Simulation summary

optB88-vdW gives monoclinic ordered CoCuAl$_{0.5}$Ga$_{0.5}$As (space group No. 6) (biaxial ε$_{∥}$ = -1.2%, (100) plane) a N(E) within ~0.2 eV of E$_{F}$ of 0.411 states/eV per atom.
PBE predicts that orthorhombic HfPtSi$_{2}$ (space group No. 51) has a N(E) within ~0.2 eV of E$_{F}$ of 0.513 states/eV per atom.
PBEsol predicts that hexagonal WPCl (space group No. 187) (P = 1 GPa) has a N(E) within ~0.2 eV of E$_{F}$ of 0.645 states/eV per atom.
r2SCAN gives trigonal PtCuAl$_{3}$ (space group No. 164) a N(E) within ~0.2 eV of E$_{F}$ of 0.157 states/eV per atom.